Computed values

## C₂Si (P3m1, No. 156), biaxial ε_∥ = -1.2%, (0001) plane
HSE06@PBE results
computed energy band gap: 2.1 eV

## niobium(V) oxide (Cmmm, No. 65), +1.6% [100] uniaxial strain
HSE06@PBE results
computed minimum direct energy gap: 4.014 eV
measured: unstrained Nb2O5 (orthorhombic, Pbam): band gap 3.5 eV

## wurtzite GeSi
optB88-vdW results
computed energy band gap: 0.5 eV
measured: Si0.5Ge0.5 (alloy, amorphous): optical gap 1.43 eV (film, hydrogenated a-Si,Ge:H, about 50 at.% Ge, magnetron sputtered, Tauc plot)

## Cd₂ZnSe₃ (cadmium zinc selenide) (I-4m2, No. 119)
DFT (PBE) results
Voigt–Reuss–Hill shear modulus: 17.83 GPa
Young's modulus (Voigt–Reuss–Hill average): 47.66 GPa
C11: 77.13 GPa
C12: 26.09 GPa
C13: 41.39 GPa

## MoSSe₄Te₃W₃ (Pm, No. 6), applied [100]–[010] shear of +1.12%
HSE06 hybrid DFT results
computed energy band gap: 1.1 eV

## Si2N2O (Cmc21), +0.5% biaxial strain in the (001) plane
revPBE+D3(BJ) results
remark: doubtful
direction-averaged hole mass m_h (harmonic mean): 3.009 m_0

## Ni6GaAl (P4/mmm)
WC results
computed energy band gap: 0.0 eV

## Zr3Ta3Ga4 (Amm2), -1.6% biaxial strain in the (001) plane
DFT (PBE) results
electronic DOS in a window of about ±0.2 eV centered on the Fermi energy: 0.703 states/eV per atom
E_strain: 8.665 meV/atom
mean in-plane stress σ_∥ (positive = tensile): -4.749 GPa

## Cd2Sb2Te5 (P-3m1)
PET-OMat-S (machine-learned potential) results
remark: doubtful: it includes the strain energy of another functional's geometry
ΔH_f: -0.2 eV/atom

## ZnTaN₂ (zinc tantalum nitride) (P-6m2, No. 187), at the lattice parameters of MnTaN₂
DFT (PBE) results
average nearest-neighbor distance: 2.145 Å
average of the 6 shortest interatomic distances from the Zn site: 2.200 Å

## GeHfO₆Ta (Imm2, No. 44)
SevenNet-0 (machine-learned potential) results
lowest zone-center optical phonon frequency (negative if imaginary): -156.1 cm⁻¹

## magnesium (Fm-3m, No. 225)
DFT (PBE) results
electronic DOS in a window of about ±0.2 eV centered on the Fermi energy: 0.475 states/eV per atom
avg. Fermi velocity v_F: 11.43 10⁵ m/s
Voigt–Reuss–Hill shear modulus: 14.78 GPa
Young's modulus (Voigt–Reuss–Hill average): 38.92 GPa
C11: 45.40 GPa
C12: 30.52 GPa
measured: Mg (P63/mmc): shear modulus 17 GPa (298 K, annealed), Young's modulus 45 GPa (soft)